Formula  Space group  Case  Functional  Remark  Result
amorphous InGaO_x (In/Ga = 3/1)  -  O atom (bonded to 4 In; 3.56 Å from the defect) at interstitial H (charge +1; as a hydroxyl; nearest metals In at 2.6 Å, In at 2.7 Å, In at 2.8 Å, Ga at 2.9 Å and In at 3.5 Å)  r2SCAN  not checked against measurements; a learned potential made the glass; without the cell's charged background, about 0.2 eV higher per unit of positive charge; with the core hole its sign may differ  O 1s BE shift (initial state only) vs. mean O BE of the defect-free film 0.06 eV; O 1s binding energy shift without final-state effects, relative to the same atom in the absence of the defect 0.14 eV
scission of SiCl4* into SiCl3* and Cl* on the (011) face of IrSi terminated by Si (axes b < a < c)  -  -  r2SCAN+rVV10//rev-vdW-DF2  not checked against measurements  ΔE of reaction with adsorbates at infinite separation -1.91 eV
tetragonal P42/nmc phase of ZrO2 with Gd (3.12% of cation sites) and Ga (3.12% of cation sites), charge-balanced by vacancies on 1.56% of the O sublattice  -  fully relaxed, single Zr30GdGaO63 SQS  r2SCAN  not checked against measurements  ε_∞ (mean) 5.00
Ru(0001) with one hcp-bound O atom per four top-layer Ru atoms (2×2 periodicity)  -  C atom (bonded to 2 H and 2 C) of intact adsorbed EtCOOH, surface coverage 0.99 nm⁻²  r2SCAN ΔSCF on r2SCAN+rVV10 geometries  its lab check passed, but had no case like this; the hole is probably overscreened in this small cell  C 1s core-level binding energy relative to E_F (calibrated against one experimental peak) 285.62 eV
am-InGaZnO4  -  O atom (neighbours Ga at 1.85 Å (which has 4 O), Ga at 1.89 Å (4 O), In at 2.15 Å (6 O); 2.51 Å from the defect) at an O vacancy (charge +2; the missing O was bonded to 2 Ga and 1 Zn; nearest metals Zn at 1.6 Å, Ga at 2.3 Å, Ga at 2.3 Å, Ga at 2.6 Å and Ga at 3.2 Å)  r2SCAN  such values missed their lab check; a learned potential made the glass  ¹⁷O quadrupole coupling constant (C_Q) 4.37 MHz; asymmetry parameter η of the electric field gradient tensor 0.45
NEt3 adsorbed on amorphous SiO2 with 4.1 OH per nm²  -  not dissociated, surface concentration 0.69E14 cm-2  ωB97M-V//r2SCAN+rVV10  the same calculation in r2SCAN+rVV10 missed its lab check; one small patch, and a learned potential made the glass; the surface is metastable, as it has a lower form; at best metastable, as a reacted form is lower in r2SCAN+rVV10  E_ads (negative for stable adsorption) -0.98 eV
La_i in a-SiBCN:H (8% H)  -  charge state +3, ground-state site in each structural model, averaged over models  r2SCAN  the glass is a bond-switching model; the guest binds to a flaw of the glass in some cells  QTAIM charge of La 2.07 e; M_tot 0 μB
gas-phase dissociative ionization e⁻ + AsH2Ph → AsHPh⁺ + H + 2 e⁻  -  -  ωB97M-V//ωB97X-D3(BJ)  not checked against measurements  thermodynamic energy threshold E_thr at 0 K 10.54 eV
the reaction O2* → 2 O* on Rh(111) precovered with 1.9 (EtCp) per nm²  -  1.57 nm² cell  rev-vdW-DF2  this method missed its lab check on clean surfaces' barriers  activation energy from the adsorbed reactant 0.06 eV; transition-state energy relative to the separately adsorbed products 2.42 eV
hydroxylated monoclinic HfO2(001), with 7.6 bridging OH per nm²  -  band of the bend of OH bonded to two Hf (the highest in wavenumber of 5 such; one mode per cell) at the reacting site after the step O-H* + HfCl4 → O-HfCl3* + HCl, 1.1 nm² cell  PBEsol  not checked against measurements; the product may have lower forms; rough, from few k-points  sum of the two in-plane components of the infrared intensity per cell 140 km/mol
Si in place of one Pd atom 2.3 Å below the Pd(111) surface  -  -  r2SCAN+rVV10 on rescaled rev-vdW-DF2 geometries  the same calculation in rev-vdW-DF2 missed its lab check on pure metals  substitution energy E_sub (Si on the Pd site, elemental solid reference states) -2.08 eV; segregation energy relative to the equivalent site 4.5 Å below the surface (negative if this site is favored) -0.08 eV
MoHCp2 adsorbed on Si-terminated Mo3Si(110)  -  -  rev-vdW-DF2  this method missed its lab check  formation energy E_f with respect to solid molybdenum and gaseous CH4 and H2 10.34 eV
wurtzite GaN  P63mc  K on Ga's site, charge -2, no free-carrier scattering, averaged over directions  HSE06 (partly with r2SCAN force constants) + T-matrix and Boltzmann transport  the same calculation in r2SCAN missed its lab check on dopants that give free carriers; the defect's scattering is probably a little low  phononic thermal conductivity at 300 K with 1 × 10¹⁷ defects per cubic centimeter 238 W/(m K); phonon thermal conductivity at 300 K and a defect density of 1 × 10¹⁸ cm⁻³ 232 W/(m K); κ_lat(300 K) at a defect concentration of 1×10¹⁹ cm⁻³ 193 W/(m K); κ_latt(300 K) at a defect concentration of 1×10²⁰ cm⁻³ 98.2 W/(m K); k_L (300 K, defect conc. 1e21 cm⁻³) 31.8 W/(m K)
wurtzite ZnO  P63mc  Cu on Zn's site next to interstitial H, charge +1, spin 1/2, about Cs symmetry, nucleus: H with 1 O at 0.96 Å and 1 Cu at 1.99 Å, part of the defect, 1.99 Å from the atom with the most spin  r2SCAN on HSE06 geometries  -  isotropic hyperfine constant a of the ¹H nucleus 0.55 MHz; ¹H dipolar hyperfine coupling T (A∥ = a_iso + 2T) 4.72 MHz; spin density integrated over the atom's Voronoi cell -0.009 electrons
zinc blende SiGe  -  B-H pair (B_Ge–H_i), an ordered alloy, charge -1, spin 1/2, about C3v symmetry, nucleus: B with 1 H at 1.32 Å and 3 Si at 2.05 Å, part of the defect, 3.06 Å from the atom with the most spin  HSE06  this charge is never the stable one; probably depends on the cell's size; in a test radical the isotropic part was over 25% off the all-electron value  isotropic component of the boron-11 hyperfine interaction 72.2 MHz; ¹¹B anisotropic hyperfine constant b (A∥ = a + 2b) 7.54 MHz
slab model of the monoclinic Hf0.5Zr0.5O2 (010) surface (P21/c, free-standing, 8 cation layers)  -  bare, with alternating planes of hafnium and zirconium  r2SCAN+rVV10  this method missed its lab check  relaxation of the metal-layer spacing d_1,2 compared with the bulk crystal (first layer on the side with the higher vacuum energy level) -8.0 %; relaxation of the metal-layer spacing d_2,3 compared with the bulk crystal (first layer on the side with the higher vacuum energy level) 1.7 %; relaxation of the metal-layer spacing d_3,4 compared with the bulk crystal (first layer on the side with the higher vacuum energy level) -0.5 %; relaxation of the metal-layer spacing d_4,5 compared with the bulk crystal (first layer on the side with the higher vacuum energy level) 0.4 %; relaxation of the metal-layer spacing d_5,6 compared with the bulk crystal (first layer on the side with the higher vacuum energy level) -0.5 %; relaxation of the metal-layer spacing d_6,7 compared with the bulk crystal (first layer on the side with the higher vacuum energy level) 1.5 %
OH- and NH-terminated β-Si3N4(0001) (6.0 OH/nm², 6.0 NH/nm²)  -  reaction OH* + BuSH → SBu* + H2O (BuSH = butanethiol), supercell area 1.50 nm², p_gas = 10 Pa  transition-state theory on HSE06-D3(BJ)//r2SCAN+rVV10  r2SCAN+rVV10 missed its lab check on sticking probabilities; the slab has a lower form  Arrhenius activation energy referenced to the adsorbed state at 250 °C 2.37 eV; base-10 logarithm of the unimolecular rate constant from the adsorbed state in s⁻¹ at 250 °C -11.7; log k_b (base 10, backward reaction, s⁻¹) at 250 °C -2.9; log10 of the reactive sticking coefficient at 250 °C -23.6
clean (111) surface of copper  -  HfCl4 adsorbed on a full inhibitor layer of iodoethane (bound by EtI → C2H5* + I*; 2.7 per nm²), less one molecule per cell,, A = 1.48 nm² per cell  r2SCAN+rVV10  -  nearest-neighbor distance from the molecule's Cl to surface Cu 2.42 Å; nearest-neighbor distance from the molecule's Hf to surface Cu 2.62 Å; precursor Hf height above the top non-hydrogen atom of the undisturbed layer -0.3 Å; net Bader charge of the adsorbed molecule -0.27 e
NHN adsorbed on the N/Ti termination of TiN(100)  -  -  rev-vdW-DF2  this method missed its lab check  formation energy relative to NH3(g) and H2(g) 1.89 eV
a free-standing (101) film of 6 cation layers cut from tetragonal (P42/nmc) HfO2  -  indexed on a 3.6 × 3.6 × 5.2 Å cell, bare, doped with 1 La for Hf and 1 interstitial H per 45 Å² cell, dopants in the second cation layer  r2SCAN+rVV10  not checked against measurements; the doped film is only metastable  ECN_av(La) 7.8; average bond length d_avg at the La site 2.448 Å; average Bader charge of La 2.16 e; smallest La-to-H distance r_min 3.60 Å; mean change of the bond vectors well away from the dopants 0.03 Å
the gas-phase dissociative ionization e⁻ + AsH2(SMe) → AsH2⁺ + SMe + 2 e⁻  -  -  r2SCAN-D4//ωB97X-D3(BJ)  not checked against measurements  thermodynamic energy threshold E_thr at 0 K 12.03 eV
layered hexagonal AlN alloyed with B (16.7% of the cation sublattice), flat layers imposed  -  fully relaxed, single Al40B8N48 SQS  LDA  not checked against measurements  unit-cell parameter a 3.114 Å; unit-cell edge c 4.422 Å
gas-phase reaction AsMe2(hmds) → AsMe2 + hmds  -  hmds: bis(trimethylsilyl)amido  PBE0-D3(BJ)  not checked against measurements  bond dissociation enthalpy (BDE) at 298 K 283.6 kJ mol⁻¹; ΔrS(298 K, 1 bar) 218 J/(mol K)
ZrSiO4  I4_1/amd  Zr vacancy, charge -3, spin 1/2, about Cs symmetry, nucleus: O with 1 Si at 1.63 Å and 2 Zr at 2.13 to 2.32 Å, 2.86 Å from the atom with the most spin, mean of 2 alike  HSE06  this charge is never the stable one; the state is in doubt  isotropic hyperfine parameter a for ¹⁷O -3.85 MHz; anisotropic part b of the ¹⁷O hyperfine interaction (A∥ = a_iso + 2b) -3.58 MHz; spin density integrated over the atom's Voronoi cell 0.018 electrons; l = 0 projected spin population in the atom's PAW sphere 0.001 electrons; atomic p spin population ρ_p (PAW sphere) 0.017 electrons
amorphous In-Ga-Zn oxide (In:Ga:Zn = 1:3:2)  -  O atom (neighbours Ga at 1.84 Å (which has 4 O), Ga at 1.84 Å (3 O), Ga at 2.03 Å (5 O); 3.23 Å from the defect) at an O vacancy holding one H (charge 0; as H on metal; the missing O was bonded to 2 Ga and 1 Zn; nearest metals Ga at 1.6 Å, Ga at 1.9 Å, Zn at 2.2 Å, Ga at 3.2 Å and Ga at 3.3 Å)  r2SCAN  a learned potential made the glass; this form is never the stable one in HSE06  site-projected s spin magnetisation (PAW sphere) 0.006 electrons; p-electron spin moment of the atom within its PAW sphere 0.044 electrons
gaseous TiCl4(NMe3)  -  name: tetrachloro(trimethylamine)titanium  binary-encounter-Bethe (BEB) theory on Hartree-Fock orbitals with an ωB97M-V threshold  not checked against measurements; Hartree-Fock's electronic state may differ from DFT's  total ionisation cross section σ_ion for 100 eV electrons 24.4 Å²; total ionisation cross section σ_ion for 200 eV electrons 19.3 Å²; total ionisation cross section σ_ion for 500 eV electrons 11.3 Å²; total ionisation cross section σ_ion for 1000 eV electrons 6.84 Å²
gaseous FeOBr2  -  name: dibromooxoiron  ωB97X-D3(BJ)  -  Fe partial atomic charge (Hirshfeld) 0.47 e; O partial atomic charge (Hirshfeld) -0.21 e; charge on each bromine atom by Hirshfeld partitioning -0.13 e; Hirshfeld atomic spin population of iron 3.18; Hirshfeld atomic spin population of oxygen 0.51; Hirshfeld spin population on each Br atom 0.15
Hf0.5Zr0.5O2 + 9.38 at.% Ce (cation basis), orthorhombic Pbca, antipolar  -  fully relaxed, single Zr15Hf14Ce3O64 SQS  r2SCAN  not checked against measurements  ΔE relative to the polar Pca2_1 phase -6.9 meV per formula unit
gadolinium- and fluorine-doped tetragonal ZrO2 (space group P42/nmc) with Gd on 6.25% of the cation sites and F on 3.12% of the anion sites  -  fully relaxed, single Zr30Gd2O62F2 SQS  r2SCAN  the same calculation in r2SCAN+rVV10 missed its lab check  direction-averaged clamped-strain static permittivity 52.9; lowest eigenvalue of the clamped static dielectric tensor 19.2; intermediate principal static κ at fixed strain 66.6; largest principal static ε_r at constant strain 72.8
Zn in place of one Ru atom 2.2 Å below the Ru/Si-terminated CsCl-type RuSi(110) surface  -  -  BEEF-vdW on rescaled rev-vdW-DF2 geometries  the same calculation in rev-vdW-DF2 missed its lab check on pure metals  substitution energy E_sub (Zn on the Ru site, elemental solid reference states) 2.19 eV; segregation energy relative to the equivalent site 4.2 Å below the surface (negative if this site is favored) -0.68 eV
the reaction C2H5* → C2H4* + H* on Al-terminated RuAl(100) precovered with 9.3 Al per nm²  -  1.07 nm² cell  RPBE//rev-vdW-DF2  not checked against measurements  ΔE of reaction with adsorbates at infinite separation 0.71 eV
Ag substituting for Si at the (011) twin boundary in C54 TiSi2  -  one solute atom per 1.13 nm², with a the shortest axis and c the longest  r2SCAN  not checked against measurements  E_seg at the most stable segregation site, relative to a substitutional site in bulk TiSi2 (negative if bound) -0.37 eV